Simulation summary

Calculations on the reaction Ru(CH2CHCH2)(cod)* → Ru(CH2CHCH2)* + cod* on Ru(0001) (cod: 1,5-cyclooctadiene) with rev-vdW-DF2 (remark: this method puts whole depositions too far uphill) yield a ΔE_rxn (species adsorbed separately) of -0.27 eV.